Calculations on a short-circuited Pt(001)/BaTiO3(001)/Pt(001) capacitor with a tetragonal P4mm film (17 cation planes, BaO termination, platinum (fcc) strained to fit the film, abrupt single-domain model, calcium replacing every outermost cation at the top interface, polarization pointing away from the top) with RPBE on r2SCAN+rVV10 geometries (remark: the same calculation in HSE06 missed its lab check) yield an n-type SBH (polarization away from the interface) of 0.80 eV, an electron barrier height for polarization directed toward the interface of 0.98 eV, a hole Schottky barrier height with polarization pointing away from the interface of 1.11 eV and a hole barrier Φ_h at the interface with positive bound polarization charge of 0.94 eV.
With r2SCAN+rVV10, we obtain for a ferroelectric Pca2_1 HfO2(001) film sandwiched between Mo(110) electrodes under short-circuit conditions (8 cation planes thick, bcc Mo strained to fit the film, abrupt single-domain model, polarization counted from cubic fluorite, with 1/2 H added for each outermost cation at its top interface, polarized away from the top interface) (remark: the same calculation in HSE06 missed its lab check) an n-type SBH (polarization away from the interface) of 1.82 eV, an electron barrier height for polarization directed toward the interface of 2.37 eV, a hole Schottky barrier height with polarization pointing away from the interface of 3.17 eV and a hole barrier Φ_h at the interface with positive bound polarization charge of 2.61 eV.